Simulation summary

NbRu₃ (No. 123), biaxially strained by -1.6% in the (001) plane / DFT-PBEsol / unit cell dimension a: 3.788 Å / unit cell dimension c: 3.922 Å